With DFT (PBEsol), we obtain for vacancy-assisted diffusion of substitutional Cu on Pt sites in Pt (platinum) (path: the lowest for long-range travel) (remark: a rival form or path lies close; this method missed its lab check) a migration energy Em at ΔV/V0 = -1.5% (hydrostatic) of 1.409 eV, a migration energy Em at ΔV/V0 = +1.5% (hydrostatic) of 1.300 eV, a minimum hopping barrier among orientations at ε_biaxial = -2% in the (111) plane of 1.338 eV, a minimum hopping barrier among orientations at ε_biaxial = +2% in the (111) plane of 1.230 eV, a minimum hopping barrier among orientations at ε = -1% under uniaxial stress σ ∥ [100] of 1.317 eV and a minimum hopping barrier among orientations at ε = +1% under uniaxial stress σ ∥ [100] of 1.261 eV.